Computed values

We ran rev-vdW-DF2 on Au_W defect in a free-standing 2H-WS2 monolayer (remark: a lower bound, as the guest's own compounds aren't counted; not checked against measurements) and found that its formation energy when neutral (W-rich, with Au from fcc Au) is 6.68 eV and its formation energy when neutral (S-rich, with Au from fcc Au) is 4.19 eV.
We ran DFT-HSE06 on Re_Mo defect in a free-standing 2H-MoS2 monolayer (remark: depends on the cell's size; a hybrid suits the metal reservoir poorly; not checked against measurements) and found that its formation energy when neutral (from hcp Re and bcc Mo) is 1.90 eV.
We ran rev-vdW-DF2 on Se-site NH2 substitutional in a freestanding trigonal-prismatic (2H) WSe2 monolayer (remark: a lower bound, as the guest's own compounds aren't counted; not checked against measurements) and found that its formation energy when neutral (W-rich, with N from N2 gas and H from H2 gas) is 0.38 eV and its formation energy when neutral (Se-rich, with N from N2 gas and H from H2 gas) is 1.12 eV.